First-principles data

Crystal; Symmetry; System; Functional; Remark; Result
TaRh2; Cmmm; (010) surface, 11.9 Å film; DFT (PBEsol); -; electronic DOS in a window of about ±0.2 eV centered on the Fermi energy 0.572 states/eV per atom
Sc4BiTeS2; No. 47; -; vdW-DF-cx; -; electronic DOS in a window of about ±0.4 eV centered on the Fermi energy 0.635 states/eV per atom
beryllium selenide; No. 164; As(Se) center, 1 out of 18; rVV10; doubtful: the moment doesn't fit the electron count, so bands are partly filled on this k-mesh; "total magnetization of the cell 0.554 Bohr magnetons; largest single-site spin moment (m_max) 0.093 Bohr magnetons"
LaAuGa5; No. 123; neutral Vac(Au) center, periodic cell with 28 atoms; mBEEF; -; electronic DOS in a window of about ±0.4 eV centered on the Fermi energy 0.421 states/eV per atom